- low-density a-InGaZnO4 (ρ = 5.24 g/cm³), In atom (neighbours O at 2.08, 2.09, 2.12 and 2.23 Å; H at 1.84 Å; nearest metal Zn at 2.92 Å; 1.84 Å from the defect) at interstitial H (charge -1; as H on metal; nearest metals In at 1.8 Å, In at 1.9 Å, Zn at 2.8 Å, Zn at 3.0 Å and Zn at 3.3 Å): r2SCAN ΔSCF (remark: not checked against measurements; a learned potential made the glass; usually not the lowest form at this charge; includes a lasting rearrangement of the glass; without the cell's charged background, about 0.2 eV higher per unit of positive charge) In 3d core-level shift (CLS) from the mean In binding energy in the pristine film -0.56 eV
- amorphous multicomponent oxide with In, Ga and Zn cations in a mole ratio of 10:1:1, In atom (neighbours O at 2.08, 2.14, 2.16, 2.24, 2.26 and 2.29 Å; nearest metal Ga at 2.99 Å; 2.6 Å from the defect) at interstitial H (charge +1; as a hydroxyl; nearest metals In at 2.6 Å, In at 2.7 Å, In at 2.7 Å, Ga at 2.9 Å and In at 3.0 Å): r2SCAN ΔSCF (remark: not checked against measurements; a learned potential made the glass; without the cell's charged background, about 0.2 eV higher per unit of positive charge) In 3d core-level shift (CLS) from the mean In binding energy in the pristine film 0.35 eV